First-principles data

| compound | symmetry | system | functional | remark | highest Γ-point phonon frequency [1/cm] |
|---|---|---|---|---|---|
| Bi1 Br6 Cs1 Li2 | R-3 | +1% (10-10) biaxial strain, out-of-plane dimension fixed | PBEsol | without LO-TO splitting | 251 |
| Pb1 Pt4 | I4/m | - | vdW-DF-cx | without LO-TO splitting | 149 |
| Ca2PdCuN2 | Pmmm | - | PBEsol | doubtful: it relaxed to a cell whose proportions differ from the given one's by over 8%; without LO-TO splitting | 862 |
| Cu1 Ti5 | Cmmm | - | PBEsol | without LO-TO splitting | 265 |